First-principles data

nitrogen substituting for oxygen in amorphous indium gallium oxide with In:Ga = 1:2, at an O site with original bond lengths of 1.93, 1.95 and 1.97 Å (Ga–O) and 2.15 Å (In–O) by HISS (remark: a learned potential made the glass; not checked against measurements, and a related check on crystals missed; one site in one model; may include the glass's own relaxation; includes a lasting rearrangement of the glass) → (−/+) charge transition level below the CBM 1.16 eV, (−/+) charge transition level above the VBM 2.79 eV